First-principles data

r²SCAN run on amorphous In-Ga oxide (In:Ga = 2:1), O atom (bonded to 1 In and 2 Ga; 4.00 Å from the defect) at interstitial H (charge -1; as a hydroxyl; nearest metals Ga at 2.4 Å, In at 2.5 Å, In at 2.7 Å, In at 2.9 Å and In at 3.0 Å) (remark: such values missed their lab check; a learned potential made the glass; the structure isn't a minimum in HSE06; it may ionize in a larger cell; metals trap two of the electrons, and in HSE06 such forms are almost never as stable as charge +1) finished: nuclear quadrupole coupling constant C_Q of ¹⁷O = 3.78 MHz, EFG tensor asymmetry = 0.89
HSE06 on r2SCAN geometries run on a-In–Ga–Zn–O with cation ratio In:Ga:Zn = 1:1:2, Ga atom (bonded to 4 O at 1.83 to 1.86 Å), quenched sample no. 8, free of defects (remark: such values missed their lab check; a learned potential made the glass) finished: ⁷¹Ga C_Q = 20.7 MHz
B3LYP-D4/C-PCM run on second transition state in the aqueous cleavage of the Si-O bond of SiF-O at a corner of the cage Si4O6, whose other corners bear H (a cluster model of SiO2) by water (helped by H3PO4), 3 further explicit waters, etchant at 1 mol/L, associative path; at this point: 2 H transfers finished: Si–O distance to the leaving group = 1.703 Å, magnitude of the unstable-mode frequency = 326 cm-1
r²SCAN run on wurtzite CdS (P63mc) with Br on 1.39% of the S sites (2.8×10²⁰ cm⁻³), periodic array of neutral dopants, at the undoped r2SCAN+rVV10 lattice, no spin-orbit coupling (remark: not checked against measurements) finished: Fermi energy measured from the bottom of the conduction band for rigid filling of the undoped host bands with as many electrons = 0.679 eV, rigid-band density of states at the Fermi level of the undoped host at the same electron concentration = 8.2e+20 per eV per cm³
HSE06 ΔSCF run on SiO₂/Si(001) interface at a compressive biaxial strain of 1.5%, O atom (bonded to 2 Si at 1.65 to 1.68 Å with an angle of 137°; 2.9 Å from the defect's centre; 0.5 Å into the Si from the interface) at a Si vacancy (charge 0; 2.1 Å into the Si from the interface) in a stack (remark: atoms' shifts narrowly missed their lab check; one small model of the interface) finished: ΔE_B(O 1s) relative to the same atom in the defect-free system = -0.22 eV
PBE0-D3(BJ)/SMD//B3LYP-D4 with 12 explicit outer waters run on solution-phase equilibrium C₄H₅NO₄²⁻ + [Co(H₂O)₆]²⁺ ⇌ [Co(C₄H₅NO₄)(H₂O)₃]⁰ + 3 H₂O (solvent: water), ligand, in any protonation state: L-aspartate (remark: the same calculation in ωB97M-V/SMD missed its lab check; the method's mean absolute error on like measurements is 3.3 log units) finished: log stability constant (log₁₀ K) at 25 °C = 15.7
r²SCAN run on clean m-HfO₂(-111), one impact of a neutral 50 eV Ar atom, incident at 75° from the normal, on a line that passes 0.52 Å from O at the top and 1.84 Å from Hf 0.9 Å below the top, slab at 0 K (remark: not checked against measurements; one trajectory, not a mean; too near zero to tell its sign) finished: net energy change of the relaxed slab plus any departed species at rest, relative to the pristine slab and the free projectile = -0.01 eV
dielectric-dependent range-separated hybrid r2SCAN run on an adatom of Hf on free-standing monolayer 1T-SnS2 (remark: the adatom has sunk in, nearly as a split interstitial; such values missed their lab check) finished: (+2/+1) double donor level above the valence band = 1.90 eV, (+2/+1) double donor level below the conduction band = 1.68 eV, (+2/+1) charge transition level relative to the vacuum level = -6.12 eV
DD-r2SCAN run on C (Fd-3m), point defect Y_C, spin magnetic moments of 1 and 0 μB in charge states 0 and -1, respectively (remark: such values missed their lab check) finished: classical (Franck-Condon) emission energy for radiative electron capture at charge 0 = 2.66 eV, vertical absorption energy for exciting an electron from the defect at charge -1 to the conduction band = 3.47 eV, classical (Franck-Condon) emission energy for radiative hole capture at charge -1 = 2.12 eV, E_opt (vertical), hole photoionization to the valence band from charge 0 = 2.93 eV
r2SCAN+rVV10 run on monoclinic ZrO₂, space group P21/c, with Y on 6.25% and Mo on 3.12% of cation sites, zero pressure, one Zr₂₉Y₂MoO₆₄ SQS finished: average Bader charge per Y atom = 2.24 e, average Bader charge per Zr atom = 2.68 e, average Bader charge per Mo atom = 2.85 e, average Bader charge per O atom = -1.33 e
PBE0-D3(BJ)//ωB97X-D3(BJ) run on gas-phase addition MoO2Br2 + SiCl(CH3)3 → MoO(Si(CH3)3(O))Br2Cl (remark: not checked against measurements) finished: enthalpy barrier at 298 K with respect to the free reactants on the singlet potential energy surface = 82.3 kJ mol⁻¹
PBEsol ΔSCF on r2SCAN+rVV10 geometries run on bare anatase TiO2(101), surface Ti atom (bonded to 5 O, and to S of the adsorbate; 0.7 Å below the adsorbate-free surface's top heavy atom) beside intact adsorbed H2S, coverage 0.86 per nm² (remark: its lab check passed, but had no case like this; its calibration, in a metal, may not carry over; less sure for a transition metal in a compound) finished: Ti 2p3/2 core-level binding energy (CLBE, from the surface's pre-adsorption vacuum level, aligned to one measured peak) = 462.92 eV
CCSD(T)//ωB97X-D3(BJ) run on gas-phase ligand-exchange reaction RhH₂Cl + BH₃ → RhH₃ + BH₂Cl (remark: not checked against measurements) finished: enthalpy of reaction at 298 K = -65.9 kJ mol⁻¹
r2SCAN+rVV10 with HSE06 band edges run on BiSbTe₃ (P2/m), vanadium incorporated on the antimony sublattice, alloy with ordered site occupancies (remark: an unsure finite-size correction; spin-orbit coupling matters here, and is left out; less sure for a partly filled d or f shell; this method missed its lab check) finished: acceptor ionization energy (0/-1) = 0.09 eV, (0/-1) acceptor level below the conduction band = 0.52 eV
rev-vdW-DF2 run on dmbd release from adsorbed Ru(dmbd)(CO)₃, Ru(dmbd)(CO)₃* → Ru(CO)₃* + dmbd*, on Ru(0001) at a CO precoverage of 3.8 nm⁻², 1.59 nm² cell, dmbd: 2,3-dimethylbutadiene (remark: this method missed its lab check on clean surfaces' barriers; the barrier may be far too high, as the top wasn't joined to the reactant; no saddle, as the path falls straight to the products) finished: maximum energy along the proposed reaction path, relative to the gas-phase reactant = -3.21 eV
HSE06-D3//r2SCAN+rVV10 run on SiH2(NHtBu)2 adsorbed on bare β-Ga2O3(010), coverage 0.49 per nm², reacted: split into SiC4H11N (on Ga and O) and C4H11N (unbound), 1 Si-H and 1 Si-N bonds opened and 1 N-H bond formed (remark: not checked against measurements; the surface is metastable, as it has a lower form; other products may be lower) finished: adsorption energy of the reacted state relative to the gas-phase molecule (negative if exothermic) = -3.81 eV
DD-PBE0 on HSE06 geometries run on wurtzite AlN (P63mc), C on N's site next to Ga on Al's site, charge +1, spin 1, about C1 symmetry, nucleus: Al with 3 N at 1.85 to 1.86 Å and 1 C at 2.09 Å, 2.09 Å from the atom with the most spin (remark: the isotropic part lacks core polarization) finished: ²⁷Al Fermi contact coupling A_iso = -4.77 MHz, ²⁷Al dipolar hyperfine coupling b (A_∥ = a_iso + 2b) = 8.41 MHz
optB88-vdW on rev-vdW-DF2 geometries run on bare rutile SnO₂(110), ordered monolayer of the alcohol C4H10O (R-OH → RO* + H*, R = butyl, H* on a surface anion), packing density 3.11 molecules/nm², 2 per supercell (remark: this kind of calculation missed its lab check; sensitive to the slab's thickness; such changes were mostly too negative) finished: coating-induced work function change Δφ from the vacuum level shift under flat-band conditions = -1.27 eV
HSE06 on r2SCAN geometries run on gallium zinc oxide (amorphous, 1 Ga per 5 Zn), Ga atom (bonded to 4 O; 3.30 Å from the defect) at interstitial H (charge -1; as a hydroxyl; nearest metals Zn at 2.4 Å, Zn at 2.5 Å, Zn at 2.5 Å, Zn at 2.8 Å and Zn at 3.1 Å) (remark: such values missed their lab check; a learned potential made the glass; it may ionize in a larger cell; metals trap two of the electrons, and in HSE06 such forms are almost never as stable as charge +1) finished: ⁷¹Ga C_Q = -13.5 MHz
ωB97M-V/SMD//B3LYP-D4 run on first transition state for oxidising the Si-Ge bond of the cluster Si(GeH₃)(OH)₂-GeH₃ (modelling SiGe) with H₂O₂ in water, 4 further explicit waters, etchant at 1 mol/L, multistep oxidation; at this point: Si-O forms and H transfer finished: Wiberg bond order between the central Si and the leaving Ge = 0.87, charge of the central Si in Knizia's intrinsic atomic orbital scheme = 1.15 e, IAO charge on the leaving Ge = 0.14 e, WBI of the forming Si–O bond = 0.38
ωB97M-V/SMD//B3LYP-D4 run on H₃PO₄-mediated Si–O bond scission in aqueous Si(OH)₃-OTi(OH)₃ (a molecular model of titanium silicate), with 3 extra explicit water molecules and 1 M etchant, via an associative route (remark: this method missed its lab check; the metal has fewer neighbors than in many solids, so may react far more easily than its film; the metal may hold too few waters; forms with a further bridge, which can be much lower, were left out) finished: ΔE‡_elec(gas) contribution to ΔG‡ (25 °C) = 178.0 kJ mol⁻¹, continuum solvation contribution to ΔG‡ at 25 °C = -114.1 kJ mol⁻¹, zero-point vibrational energy (ZPVE) contribution to the Gibbs energy of activation at 25 °C = -3.9 kJ mol⁻¹, thermal correction to ΔH‡ at 25 °C (ZPE not included) = 1.1 kJ mol⁻¹, entropy correction (-TΔS) to the Gibbs activation energy at 25 °C = -2.5 kJ mol⁻¹
r2SCAN+rVV10 run on NH₂/NH-terminated β-Si₃N₄(0001) (6.0 and 6.0 nm⁻², respectively), reaction N-H* + AlBr3 → N-AlBr2* + HBr (first ligand exchange), 1.50 nm² surface cell (remark: not checked against measurements) finished: E_ads before reaction (negative = bound) = -2.38 eV, overall reaction energy ΔE (isolated reactants → isolated products) = -0.56 eV, energy of the separated products relative to the separated reactants for the best site identified = -0.79 eV, ΔE (separated reactants → adsorbed products, before desorption) = -1.00 eV, volatile by-product desorption energy = 0.44 eV
RPBE//r2SCAN+rVV10 run on (11-20) face of 4H-SiC, initially bare, after adsorbing 14.9 HCl per square nanometre, removal of one surface atom as SiCl4(g), surface unit cell of 1.07 nm² (remark: not checked against measurements; a rebuilt layer, which a real surface needn't reach; an upper bound) finished: energy cost of removal at the easiest site found, with any ligands abstracted from the surface = 2.21 eV
ωB97M-V/C-PCM//B3LYP-D4 run on the aqueous cleavage of the Si-O bond of SiF3-OSiH3 (a cluster model of SiO2) by HF2⁻, 4 further explicit waters, etchant at 1 mol/L, associative path (remark: this method missed its lab check) finished: largest free energy barrier at 25 °C measured from the reactants or any preceding on- or off-pathway minimum = 35.2 kJ mol⁻¹, per-bond log10 TST rate (rate in s⁻¹) for 1 M etchant at T = 25 °C = 6.6